First-principles data

According to LAK ΔSCF on r²SCAN geometries, an O atom (neighbours Ga at 1.84 Å (which has 4 O), Ga at 1.92 Å (5 O), Ga at 2.01 Å (6 O); 2.8 Å from the defect) at an O vacancy holding one H (charge -1; as H on metal; the missing O was bonded to 3 Ga; nearest metals Ga at 1.9 Å, Ga at 2.1 Å, Ga at 2.2 Å, Ga at 3.2 Å and Ga at 3.3 Å) in a-InGaO (In:Ga = 1:5) (remark: not checked against measurements; a learned potential made the glass; metals trap two of the electrons, and in HSE06 such forms are almost never as stable as charge +1; without the cell's charged background, about 0.2 eV higher per unit of positive charge) has a core-level O 1s binding-energy shift (relative to its element's mean in the defect-free film) of -0.41 eV.
At the HSE06 ΔSCF on r²SCAN geometries level, an O atom (neighbours Zn at 2.03 Å (which has 4 O), In at 2.17 Å (5 O), In at 2.18 Å (5 O), In at 2.31 Å (5 O)) in a-InZnO (In:Zn = 2:1) (pristine, quenched model 4) (remark: not checked against measurements; a learned potential made the glass) shows a core-level O 1s binding-energy shift (relative to its element's mean in the defect-free film) of 0.58 eV.
At the LAK ΔSCF on r²SCAN geometries level, an O atom (neighbours Ga at 1.83 Å (which has 4 O), Ga at 1.89 Å (5 O), Ga at 2.01 Å (6 O)) in amorphous Ga₂O₃ (pristine, quenched model 6) (remark: not checked against measurements; a learned potential made the glass) shows a core-level O 1s binding-energy shift (relative to its element's mean in the defect-free film) of -0.04 eV.
At the r²SCAN ΔSCF on HSE06 geometries level, an O atom (bonded to 1 H at 0.96 Å and 1 Ge at 1.74 Å with an angle of 117°; bonded to the added H; 1.9 Å into the amorphous GeO2 from the interface) at interstitial H (charge 0; spin moment 1 μB; 2.4 Å into the amorphous GeO2 from the interface) in a stack of GeO₂ film on the Ge(001) substrate (remark: atoms' shifts narrowly missed their lab check; one small model of the interface; the mean of any spin-split line; the H stays a proton, with its electrons on the stack's own atoms) shows a core-level O 1s binding-energy shift (relative to the same atom without the defect) of 1.15 eV.
According to r²SCAN ΔSCF, an O atom (of a hydroxyl; neighbours Ga at 1.93 Å (which has 5 O), In at 2.25 Å (6 O); H at 0.971 Å; 0.97 Å from the defect) at interstitial H (charge +1; as a hydroxyl; nearest metals Ga at 2.3 Å, Ga at 2.6 Å, In at 2.7 Å, Zn at 3.2 Å and In at 3.2 Å) in amorphous indium gallium zinc oxide with an atomic ratio of In:Ga:Zn = 4:1:1 (remark: a learned potential made the glass; without the cell's charged background, about 0.2 eV higher per unit of positive charge) has a core-level O 1s binding-energy shift (relative to its element's mean in the defect-free film) of 1.49 eV.
At the PBEsol ΔSCF on HSE06 geometries level, an O atom (bonded to 1 Si at 1.65 Å, 1 Hf at 2.12 Å and 1 Zr at 2.43 Å; 4.7 Å from the defect's centre; 0.8 Å into the amorphous SiO2 from the SiO2/Hf0.5Zr0.5O2 interface nearest the channel's lower face) at interstitial H (charge +1; 1.2 Å into the amorphous SiO2 from the SiO2/Hf0.5Zr0.5O2 interface nearest the channel's lower face) in a stack of film of Hf₀.₅Zr₀.₅O₂ on SiO₂-covered Si(001) (remark: atoms' shifts narrowly missed their lab check; one small model of the interface; a final state kept from drawing electrons into an empty level) shows a core-level O 1s binding-energy shift (relative to the same atom without the defect) of 0.19 eV, an initial-state part of the O 1s shift (relative to the same atom without the defect) of 0.17 eV and a final-state (screening) part of the O 1s shift (relative to the same atom without the defect) of 0.02 eV.
According to r²SCAN ΔSCF, an O atom (of a hydroxyl; neighbours Ga at 1.91 Å (which has 5 O), In at 2.37 Å (6 O); H at 0.974 Å; 0.97 Å from the defect) at interstitial H (charge +1; as a hydroxyl; nearest metals Ga at 2.3 Å, Ga at 2.6 Å, In at 2.6 Å, In at 3.0 Å and Ga at 3.0 Å) in amorphous In-Ga-Zn oxide (In:Ga:Zn = 2:3:1) (remark: a learned potential made the glass; without the cell's charged background, about 0.2 eV higher per unit of positive charge) has a core-level O 1s binding-energy shift (relative to its element's mean in the defect-free film) of 1.14 eV.
According to r²SCAN ΔSCF, La on Hf's site next to a vacancy of O in HfZrO4 (Pc) (polar orthorhombic phase, Hf and Zr in alternate (001) planes, charge -3, on the O site with 2 Hf at 2.04 to 2.13 Å and 1 Zr at 2.17 Å, atom: O with 2 Zr at 2.09 to 2.24 Å, 1 Hf at 2.14 Å and 1 La at 2.52 Å, 2.5 Å from the defect) (remark: such values missed their lab check) has a core-level O 1s binding-energy shift (relative to the same site in the perfect crystal) of -0.79 eV, a core-level O 1s binding-energy shift (relative to the mean over O's sites in the perfect crystal) of -0.56 eV, an initial-state part of the O 1s shift (relative to the same site in the perfect crystal) of -0.71 eV and a final-state (screening) part of the O 1s shift (relative to the same site in the perfect crystal) of -0.08 eV.
At the HSE06 ΔSCF on r²SCAN+rVV10 geometries level, an O atom (bonded to N, and to Hf of the surface) of intact adsorbed N2O on fluorinated monoclinic HfO2(001), with 7.6 bridging F per nm² (coverage 0.95 per nm²) (remark: not checked against measurements; one of several forms of this termination; the surface is metastable, as it has a lower form) shows a core-level O 1s binding-energy shift (relative to O bonded to N in gaseous N2O) of -0.17 eV.
According to PBEsol ΔSCF on r²SCAN geometries, interstitial Ir in alpha-Al2O3 (R-3c) (charge +3, atom: O with 3 Al at 1.85 to 2.10 Å and 1 Ir at 1.98 Å, 2.0 Å from the defect) (remark: such values missed their lab check; metastable, as the same atoms form a lower defect) has a core-level O 1s binding-energy shift (relative to the perfect crystal) of 1.46 eV.
According to r²SCAN ΔSCF on r²SCAN+rVV10 geometries, an O atom (in C4H11O2Si; bonded to C and Si; accepting an H bond from O) of the adsorbed product of the step O-Si(nPr)(OMe)2* + H2O → O-Si(nPr)(OH)(OMe)* + MeOH (earlier: Si(nPr)(OMe)3 binds at O-H and loses OMe as MeOH) on OH-terminated α-cristobalite SiO₂(101) bearing 4.9 single Si–OH groups per square nanometer (adsorbed at an areal density of 0.61/nm²) (remark: not checked against measurements; the product may have lower forms) has a core-level O 1s binding-energy shift (relative to O bonded to C and Si in gaseous Si(nPr)(OMe)3) of 0.31 eV.
According to r²SCAN ΔSCF on HSE06 geometries, an O atom (bonded to 4 Hf at 2.11 to 2.69 Å; 2.5 Å from the defect's centre; 2.7 Å into the amorphous HfO2 from the interface) at interstitial O (charge 0; 1.8 Å into the amorphous HfO2 from the interface) in a stack of amorphous HfO2 on amorphous SiO2 (remark: atoms' shifts narrowly missed their lab check; one small model of the interface; includes a wider rearrangement of the stack; atoms move off their sites) has a core-level O 1s binding-energy shift (relative to the same atom without the defect) of 0.24 eV.
At the PBEsol ΔSCF on r²SCAN+rVV10 geometries level, an O atom (in ClMoO2; bonded to Mo, and to Ti of the surface) of reacted MoO2Cl2 (split into ClMoO2 (on O and Ti) and Cl (on Ti)) on bare TiO₂ rutile (110) surface (adsorbed at an areal density of 0.87/nm²) (remark: not checked against measurements; other products may be lower) shows a core-level O 1s binding-energy shift (relative to O bonded to Mo in gaseous MoO2Cl2) of -1.51 eV.
At the LAK ΔSCF on r²SCAN geometries level, an O atom (neighbours In at 2.03 Å (which has 4 O), In at 2.04 Å (4 O), In at 2.12 Å (6 O); 1.82 Å from the defect) at an O vacancy (charge +2; the missing O was bonded to 3 In and 1 Ga; nearest metals In at 2.3 Å, Ga at 2.4 Å, In at 2.5 Å, In at 3.2 Å and Ga at 3.5 Å) in a-InGaO (In:Ga = 2:1) (remark: not checked against measurements; a learned potential made the glass; without the cell's charged background, about 0.2 eV higher per unit of positive charge) shows a core-level O 1s binding-energy shift (relative to its element's mean in the defect-free film) of 0.66 eV.
At the r²SCAN ΔSCF on HSE06 geometries level, an O atom (bonded to 1 B at 1.36 Å and 1 Si at 1.63 Å with an angle of 141°; bonded to the added B; 1.7 Å into the amorphous SiO2 from the interface) at a Si dangling bond (backed by two O and one Si) with B in place of the Si (charge 0; 1.0 Å into the amorphous SiO2 from the interface) in a stack of SiO₂ film on the Si(110) substrate (remark: atoms' shifts narrowly missed their lab check; one small model of the interface) shows a core-level O 1s binding-energy shift (relative to the same atom without the defect) of 0.33 eV.
According to r²SCAN ΔSCF on HSE06 geometries, an O atom (bonded to 2 Ga at 1.81 to 1.91 Å and 1 Zn at 1.94 Å; 2.7 Å from the defect's centre; 2.3 Å into the amorphous In3GaZn2O8 from the interface) at an O vacancy with added NH (charge +3; spin moment 1 μB; 1.0 Å into the amorphous In3GaZn2O8 from the interface) in a stack of a-Al₂O₃ on a-In₃GaZn₂O₈ (remark: atoms' shifts narrowly missed their lab check; one small model of the interface; the mean of any spin-split line; includes a wider rearrangement of the stack; atoms move off their sites) has a core-level O 1s binding-energy shift (relative to the same atom without the defect) of 0.47 eV.
According to r²SCAN ΔSCF on HSE06 geometries, an O atom (bonded to 2 Si at 1.62 Å with an angle of 141°; 2.0 Å from the defect's centre; 1.8 Å into the amorphous SiO2 from the interface) at a Si dangling bond (backed by two O and one Si) with added F (charge 0; 1.7 Å into the amorphous SiO2 from the interface) in a stack of SiO₂ on Si₀.₇₅Ge₀.₂₅(110) pseudomorphic to Si (remark: atoms' shifts narrowly missed their lab check; one small model of the interface) has a core-level O 1s binding-energy shift (relative to the mean line inside the amorphous SiO2 without the defect) of -0.43 eV.
At the HSE06 ΔSCF level, an O atom (bonded to 2 Al at 1.85 to 1.90 Å and 1 Ga at 1.92 Å; 4.5 Å from the defect's centre; 0.8 Å into the amorphous Al2O3 from the interface at the Ga face (0001) of GaN) at an N vacancy (charge +1; 1.5 Å into the GaN from the interface at the Ga face (0001) of GaN) in a stack of Al2O3 on GaN(0001) (remark: atoms' shifts narrowly missed their lab check; one small model of the interface; the glass has partly ordered; includes a wider rearrangement of the stack; atoms move off their sites) shows a core-level O 1s binding-energy shift (relative to the same atom without the defect) of 0.11 eV.
At the HSE06 ΔSCF on r²SCAN+rVV10 geometries level, an O atom (bonded to C and Hf; accepting an H bond from N; one of 4 alike) of intact adsorbed Hf(OMe)4 on NH₂-, OH- and NH-terminated amorphous Si₂N₂O (1.7, 3.4 and 3.4 per nm², respectively) (adsorbed at an areal density of 0.85/nm²) (remark: not checked against measurements; one small patch, and a learned potential made the glass; the surface is metastable, as it has a lower form) shows a core-level O 1s binding-energy shift (relative to O bonded to C and Hf in gaseous Hf(OMe)4) of -0.64 eV.
At the r²SCAN ΔSCF level, an O atom (neighbours Zn at 1.90 Å (which has 4 O), Zn at 1.91 Å (4 O), Zn at 1.94 Å (4 O), Zn at 2.36 Å (5 O)) in a-InZnO (In:Zn = 1:1) (pristine, quenched model 5) (remark: not checked against measurements; a learned potential made the glass) shows a core-level O 1s binding-energy shift (relative to its element's mean in the defect-free film) of -0.44 eV.
According to HSE06 ΔSCF on r²SCAN geometries, Y on Zr's site next to a vacancy of O in monoclinic ZrO2 (P21/c) (charge -1, on the O site with 3 Zr at 2.05 to 2.16 Å, atom: O with 2 Zr at 2.00 to 2.11 Å and 1 Y at 2.16 Å, 2.2 Å from the defect) (remark: such values missed their lab check) has a core-level O 1s binding-energy shift (relative to the same site in the perfect crystal) of -0.41 eV and a core-level O 1s binding-energy shift (relative to the mean over O's sites in the perfect crystal) of -0.66 eV.
According to HSE06 ΔSCF on r²SCAN geometries, an O atom (of a hydroxyl; neighbours In at 2.14 Å (which has 5 O), In at 2.25 Å (5 O); H at 0.979 Å; 0.98 Å from the defect) at interstitial H (charge +1; as a hydroxyl; nearest metals In at 2.6 Å, In at 2.6 Å, In at 2.6 Å, Zn at 2.7 Å and Zn at 3.0 Å) in amorphous InGaZnO4 (cooled at 3 K/ps) (remark: a learned potential made the glass; without the cell's charged background, about 0.2 eV higher per unit of positive charge) has a core-level O 1s binding-energy shift (relative to its element's mean in the defect-free film) of 0.99 eV.
At the HSE06 ΔSCF on r²SCAN geometries level, an O atom (neighbours Zn at 1.96 Å (which has 4 O), In at 2.15 Å (5 O), In at 2.27 Å (6 O), In at 2.33 Å (6 O); 2.14 Å from the defect) at an O vacancy (charge +2; the missing O was bonded to 2 In and 2 Zn; nearest metals Zn at 2.2 Å, In at 2.3 Å, In at 2.5 Å, Zn at 2.5 Å and In at 3.4 Å) in amorphous indium gallium zinc oxide with an atomic ratio of In:Ga:Zn = 10:1:1 (remark: not checked against measurements; a learned potential made the glass; without the cell's charged background, about 0.2 eV higher per unit of positive charge) shows a core-level O 1s binding-energy shift (relative to its element's mean in the defect-free film) of -0.06 eV.
According to HSE06 ΔSCF, an O atom (bonded to 1 H at 1.00 Å, 1 Ga at 1.81 Å and 1 In at 2.16 Å; bonded to the added H; 3.6 Å into the amorphous InGa3Zn2O8 from the interface) at N on O's site with added H (charge 0; 4.9 Å into the amorphous InGa3Zn2O8 from the interface) in a stack of a-HfO₂ on a-InGa₃Zn₂O₈ (remark: atoms' shifts narrowly missed their lab check; one small model of the interface; includes a wider rearrangement of the stack) has a core-level O 1s binding-energy shift (relative to the mean line inside the amorphous InGa3Zn2O8 without the defect) of 0.60 eV.